Computed values

N absorbed interstitially just under the Si-terminated (111) surface of TiSi2 (C54), axes a < b < c, the most weakly bound atom of an adsorbed layer of 4.4 N atoms/nm² (3 per cell), with the others left on the surface, most stable site 2.15 to 4.3 Å deep by rev-vdW-DF2 (remark: the clean surface is partly reconstructed) → vibrational frequency of N in the fixed host (lowest of three modes) 338 cm⁻¹, vibrational frequency of N in the fixed host (middle of three modes) 494 cm⁻¹, vibrational frequency of N in the fixed host (highest of three modes) 681 cm⁻¹
monoclinic hafnium oxide (P21/c, monoclinic), carbon interstitial (C_i), q = +2 by r2SCAN (remark: such values missed their lab check, which had only other elements; the frozen core may make Hf's shifts 10 to 20% too large) → initial-state Hf 4f binding-energy shift from the perfect crystal (one atom 2.3 Å from the defect's centre) 0.10 eV, initial-state Hf 4f binding-energy shift from the perfect crystal (one atom 2.6 Å from the defect's centre) 0.81 eV, initial-state Hf 4f binding-energy shift from the perfect crystal (mean over 2 atoms 2.9 Å from the defect's centre) 0.59 eV, initial-state Hf 4f binding-energy shift from the perfect crystal (one atom 3.2 Å from the defect's centre) 0.63 eV, initial-state Hf 4f binding-energy shift from the perfect crystal (one atom 3.3 Å from the defect's centre) 0.69 eV
CCCCC(ads) → CCCC(ads) + C(ads) on Ir(111) by RPBE//rev-vdW-DF2 (remark: not checked against measurements) → reaction energy (each species adsorbed separately) -0.06 eV
(Be, Si)-codoped w-GaN with Be on 12.5% and Si on 12.5% of cation sites, unstressed single-domain crystal, disorder represented by a single Ga36Be6Si6N48 quasirandom cell by HSE06 (remark: not checked against measurements) → elastic constant C11 380 GPa, elastic constant C12 130 GPa, elastic constant C13 96 GPa, elastic constant C33 392 GPa, elastic constant C44 107 GPa
amorphous Si36O75H6 cell representing SiO2 with one OH per six silicon atoms, one HF molecule, at the migration bottleneck of one glass model, inside a ring with 9 Si and 9 O members, centred 2.14 Å from the nearest atom before gas insertion, tightest contact 1.54 Å from guest H to host O by PBE0-D3(BJ) on r2SCAN+rVV10 geometries (remark: not checked against measurements; the glass is a bond-switching model) → barrier to permeation (highest point of the easiest path through the glass, relative to the free gas) 0.42 eV, barrier to diffusion (highest point of the easiest path through the glass, relative to the lowest site) 0.89 eV
amorphous indium zinc oxide with an atomic In:Zn ratio of 5:1, O atom (bonded to 1 In and 2 Zn; 2.65 Å from the defect) at interstitial H (charge -1; as a hydroxyl; nearest metals Zn at 2.4 Å, Zn at 2.5 Å, In at 2.7 Å, In at 2.7 Å and In at 3.5 Å) by HSE06 on r2SCAN geometries (remark: such values missed their lab check; a learned potential made the glass; it may ionize in a larger cell; metals trap two of the electrons, and in HSE06 such forms are almost never as stable as charge +1; includes a lasting rearrangement of the glass) → quadrupole coupling C_Q of ¹⁷O 4.99 MHz
(101) surface of α-cristobalite SiO2 with a single-silanol density of 4.9 nm⁻², C atom (in C9H17HfN2O3; bonded to 2 H, N and O) of the adsorbed product of the step O-Hf(C5H5)(NMe2)2* + O3 → O-Hf(C5H5)(NMe2)(NMeCH2-OOOH)* (earlier: HfCp(NMe2)3 binds at O-H and loses NMe2 as HNMe2), surface coverage 0.61 nm⁻² by HSE06 ΔSCF on r2SCAN+rVV10 geometries (remark: its lab check passed, but had no case like this; the product may have lower forms) → core-level C 1s binding energy (from the vacuum level of the adsorbate-free surface, calibrated to one measured line) 292.86 eV
the reactant complex of the gas-phase ligand exchange WOF4 + AlCl3 → WOClF3 + AlCl2F, singlet by ωB97X-D3(BJ) → W-F distance (bond that the reaction breaks) 1.84 Å, W-F Mayer bond order (bond that the reaction breaks) 1.09, Al-Cl distance (bond that the reaction breaks) 2.26 Å, Al-Cl Mayer bond order (bond that the reaction breaks) 0.68, W-Cl distance (bond that the reaction forms) 2.52 Å, W-Cl Mayer bond order (bond that the reaction forms) 0.59
the reaction (CH3)2NNH2* → CH3N(CH2)NH2* + H* on Rh(111) by RPBE//rev-vdW-DF2 → activation barrier from the adsorbed reactant 0.85 eV, energy of the transition state relative to the gas-phase reactant 0.49 eV
gaseous Pd(O2CH)⁺, singlet, cation of: (formato)palladium by ωB97X-D3(BJ) → Pd-O distance (center to ligand) 1.980 Å, O-Pd-O angle 65 degrees
germanium (Fd-3m, cubic), substitutional Sb on the Ge site at the (111) extrinsic stacking fault, defect charge 0, associated charge carrier included, high-doping limit by r2SCAN (VASP) → Bader charge of Sb (on the site nearest the fault plane) 0.0 e, shortest Sb-Ge distance (on the site nearest the fault plane) 2.626 Å, displacement of Sb off its site (on the site nearest the fault plane) 0.01 Å, Bader charge of Sb (far from the fault) 0.0 e, shortest Sb-Ge distance (far from the fault) 2.635 Å, displacement of Sb off its site (far from the fault) 0.00 Å
Cl-covered Si(001)-2×1, reaction Si2H6(g) + Cl* → SiH3* + SiH3Cl(g) (exchange with a surface group; the two bonds swap partners) at a surface Ge atom next to Si, A = 2.36 nm² per surface cell by rev-vdW-DF2//r2SCAN+rVV10 (remark: not checked against measurements) → activation barrier (from the adsorbed state) 2.02 eV, transition-state energy (relative to the separated reactants) 1.80 eV, reverse barrier (from the adsorbed products) 2.28 eV